Computed values

- Br* on clean Cu(111), 1.14/nm² coverage: RPBE shortest bond from adsorbate Br to surface Cu 2.57 Å